Compound; Symmetry; Case; Theory; Remark; Defect formation energy [eV]
monoclinic Ge2Si3C3Sn2; Cm; neutral missing Sn atom (VSn) (4-fold site), 30-atom host supercell, chemical potentials taken from the elemental phases; PBE; doubtful: it includes the strain energy of another functional's geometry; 5.01